Calculated properties

At the DFT-r2SCAN level, CoNi$_{2}$Sn$_{2}$ (Pnma) shows a density ρ of 9.19 g/cm³, a decomposition energy (negative if stable) of 74 meV/atom, an E$_{coh}$ of 4.17 eV atom⁻¹ and a total DOS at the Fermi energy of 0.37 per eV per atom.
According to r2SCAN+rVV10, NbPTe3Se (P2) has a mean atomic volume of 26 Å^3/atom.
According to DFT-r2SCAN, Sr$_{4}$RuO$_{6}$ (R-3c) has a computed band-gap energy of 0.5 eV.
According to PBEsol+DMFT at 600 K with U = 6.5 eV, CaTi$_{2}$O$_{4}$ (Cmcm) (u: 6.5, double counting: following, bands: pbesol, kelvin: 600) has a percentage of magnetic-ion-derived states at the poorer edge of the DMFT gap E$_{g}$, reported as 0 if E$_{g}$ is zero or set by a wide band of 0.00 %.
According to DFT-r2SCAN, SrCaPd$_{2}$O$_{5}$ (P2$_{1}$2$_{1}$2) has a heat of formation of -1.7 eV atom⁻¹.
According to DFT-r2SCAN, W$_{11}$Pt (Pmma) (no spin) has a density ρ of 19.31 g/cm³, an E$_{coh}$ of 7.72 eV atom⁻¹ and a total DOS at the Fermi energy of 0.587 per eV per atom.
At the DFT-PBEsol level, CrCoAl$_{2}$ (P4/mmm) shows a shear modulus of elasticity of 86 GPa and a Young's modulus of 215 GPa.
At the DFT-r2SCAN level, CaGe$_{2}$Bi$_{2}$ (R-3m) shows a net spin moment of 0.0 μB per atom.
According to DFT-r2SCAN, Cr$_{7}$PdGa$_{4}$ (P4/mmm) has a largest atomic magnetic moment of 2.79 Bohr magnetons, a magnetization of 0.00 T and an unsigned degree of spin polarisation at E$_{F}$ of 0.00 %.
At the DFT-r2SCAN level, BaBiSbSe$_{2}$ (P3m1) shows a mean atomic volume of 33 Å^3/atom.
According to DFT-r2SCAN, AgCO$_{2}$F$_{2}$ (P2$_{1}$/c) has a largest atomic magnetic moment of 0.47 Bohr magnetons, a magnetization of 0.00 T and a ferromagnetic stabilization energy relative to the lowest competing magnetic order of -79 meV per magnetic atom.
According to DFT-r2SCAN, Tb$_{3}$Cr$_{3}$Ge$_{2}$Te$_{2}$ (P4mm) has a density ρ of 7.45 g/cm³ and a total DOS at the Fermi energy of 0.419 per eV per atom.
At the DFT-r2SCAN level, Ti$_{3}$VMn$_{2}$C (F-43m) shows a heat of formation of -0.3 eV atom⁻¹.
According to HSE06+D3, Ga$_{3}$CrTe$_{6}$ (P2$_{1}$/m) has a mean atomic volume of 29 Å^3/atom.
At the r2SCAN+rVV10 level, OsSb$_{2}$O$_{7}$ (Cmmm) shows a largest atomic magnetic moment of 0.69 Bohr magnetons, a magnetization of 0.00 T, an unsigned degree of spin polarisation at E$_{F}$ of 0.00 % and a ferromagnetic stabilization energy relative to the lowest competing magnetic order of -49 meV per magnetic atom.
According to r2SCAN+rVV10, SrGa$_{4}$Bi$_{2}$Sb$_{2}$ (P-3m1) has a heat of formation of -0.3 eV atom⁻¹.